Simulation summary

HISS predicts that the (C_O–H_i) defect complex in monoclinic hafnium dioxide (at the O site with 4 Hf neighbors (average distance 2.20 Å), spin moment 1 μB in the 0 charge state and 0 μB in the -1 charge state, with the 0 charge state in a metastable structure) (remark: one charge is never the lowest (negative U); the host also self-traps holes; such values missed their lab check) has a vertical optical emission energy, defect to valence band, charge -1 before capture of 2.13 eV and a vertical optical transition energy for hole ionization at q = 0 of 4.40 eV.